Simulation summary

Q: What does r2SCAN give for La2Sc3Ni5 (P2_1/m, monoclinic)?
A: The heat of formation is -0.37 eV per atom.

Q: What does r2SCAN+rVV10 give for VSI (C2/m, monoclinic)?
A: The ρ_calc is 4.74 g/cm³ and the crystal binding energy relative to isolated atoms is 4.14 eV per atom.

Q: What does r2SCAN+U+rVV10 give for AuCr2SbO4 (R-3m, rhombohedral)?
A: The heat of formation is -1.59 eV per atom.

Q: What does r2SCAN+rVV10 give for SbICl2 (P-1)?
A: The B0 is 7 GPa.

Q: What does AMSET (on r2SCAN's bands) give for TeS5 (C2, monoclinic) (light: 450, lifetime: 1, gap: HSE06, bands: semilocal)?
A: The electron mobility in the cell is 15.0 cm²/Vs and the hole mobility μp in the solar cell is 29.4 cm²/Vs.

Task: estimate the r2SCAN result for Hf3N (P2/m, monoclinic).
Answer: calculated electronic band gap 0.00 eV

Q: What does r2SCAN give for triclinic Mn4Al11 (01-1)?
A: The γ_surf is 1.41 J/m^2.

Q: What does r2SCAN give for α-NbO(PO4)?
A: The heat of formation is -2.70 eV per atom.

Task: estimate the r2SCAN+DMFT at 600 K with a fixed double counting, paramagnetic result for Mo3C2 (R-3c, rhombohedral).
Answer: paramagnetic DMFT band gap 0.0 eV, DMFT mass renormalization 1.12, Sommerfeld coefficient γ per formula unit from DMFT 9.7 mJ/(mol K²), maximum root-mean-square z component of the instantaneous local moment in DMFT 1.73 μ_B and DMFT long-time local moment along one axis in the paramagnetic state, maximum over sites 0.09 μ_B
Measurements on Mo3C2 (phase not stated) find a band gap of 0 eV (metallic, no gap).

Task: estimate the r2SCAN+DMFT at 600 K with a fixed double counting result for Nb3Mn2C (P4_132, cubic) (double counting: fixed, bands: r2scan, kelvin: 600).
Answer: spectral weight on magnetic ions normalised to the total at the poorer edge of the DMFT energy gap, assigned 0 if there is no gap or a broad band sets it 0.00 %

Q: What does r2SCAN give for Nb2Fe (Cmmm, orthorhombic)?
A: The maximum local moment m_max is 2.54 μ_B, the saturation magnetization is 0.00 T, the modulus of the electron spin polarization P(EF) is 0.00 % and the ferromagnetic stabilization energy relative to the lowest competing magnetic order is -18 meV per magnetic atom.

Task: estimate the r2SCAN result for Nb3C (Pnma, orthorhombic).
Answer: calculated electronic band gap 0.00 eV

Q: What does r2SCAN give for Ta3B (Pmmm, orthorhombic)?
A: The heat of formation is -0.44 eV per atom.

Q: What does r2SCAN+DMFT at 600 K with a fixed double counting, paramagnetic give for Li2Fe3Si3 (P4/nmm, tetragonal) (double counting: fixed, bands: r2scan, kelvin: 600)?
A: The paramagnetic DMFT band gap is 0.0 eV, the DMFT long-time local moment along one axis in the paramagnetic state, maximum over sites is 1.01 μ_B and the maximum root-mean-square z component of the instantaneous local moment in DMFT is 1.92 μ_B.

Task: estimate the r2SCAN+U result for Cu2Co3O5 (P3m1, trigonal).
Answer: maximum local moment m_max 2.32 μ_B, saturation magnetization 0.00 T and ferromagnetic stabilization energy relative to the lowest competing magnetic order -120 meV per magnetic atom

Q: What does r2SCAN give for SrGe4 (R-3m, rhombohedral)?
A: The shear modulus G is 42 GPa and the elastic modulus is 100 GPa.

Q: What does r2SCAN+rVV10 give for C5H4O3N2S2 (P-1, triclinic)?
A: The heat of formation is -0.41 eV per atom.

Q: What does r2SCAN give for Ti2Mn2GaC3 (P6_3/mmc, hexagonal)?
A: The maximum local moment m_max is 2.11 μ_B, the saturation magnetization is 0.00 T, the modulus of the electron spin polarization P(EF) is 0.00 % and the ferromagnetic stabilization energy relative to the lowest competing magnetic order is -27 meV per magnetic atom.

Task: estimate the r2SCAN+U result for SrNi4O8 (R-3m).
Answer: maximum local moment m_max 1.68 μ_B, saturation magnetization 0.00 T and ferromagnetic stabilization energy relative to the lowest competing magnetic order -3 meV per magnetic atom

Task: estimate the r2SCAN+U result for NiWSiO6 (P312).
Answer: volume 9.3 Å3/atom

Q: What does HSE06 give for PdGeF6 (Fm-3m, cubic)?
A: The calculated lowest direct bandgap is 3.82 eV, the ρ_calc is 3.90 g/cm³ and the energy relative to competing phases is 24 meV atom⁻¹.

Q: What does r2SCAN give for FePTe (P2_1/c, monoclinic)?
A: The ρ_calc is 7.16 g/cm³, the energy relative to competing phases is 74 meV atom⁻¹ and the crystal binding energy relative to isolated atoms is 3.67 eV per atom.

Task: estimate the r2SCAN result for Sc2Ag3Ge3 (Pmmn, orthorhombic).
Answer: ρ_calc 7.19 g/cm³, energy relative to competing phases 48 meV atom⁻¹, crystal binding energy relative to isolated atoms 3.94 eV per atom and electronic density of states at the Fermi level N(EF) 0.39 per eV per atom

Q: What does r2SCAN give for NaZnAl2N3 (P6_3/mmc, hexagonal)?
A: The ρ_calc is 3.51 g/cm³, the energy relative to competing phases is 245 meV atom⁻¹ and the crystal binding energy relative to isolated atoms is 4.19 eV per atom.